[r2SCAN meta-GGA] polar orthorhombic (Pca21) Hf0.5Zr0.5O2 with Ag on 6.25% of the cation sites and compensating vacancies on 4.69% of the O sites, mechanically free, single Hf15Zr15Ag2O61 SQS, monodomain, long axis as 1, polarization as 3, sign of P taken from the fluorite reference (remark: not checked against measurements): piezoelectric coefficient d31 = 4.1 pm/V, piezoelectric coefficient d32 = -5.1 pm/V, piezoelectric coefficient d15 = 4.9 pm/V, piezoelectric coefficient d24 = 13.6 pm/V